rSCAN predicts that LaFe3B4O12 (R32) (+1.5% biaxial strain in the (0001) plane, other dimensions held) (remark: not the ground state; doubtful) has a hole effective mass (harmonic mean over directions) of 6.851 mₑ.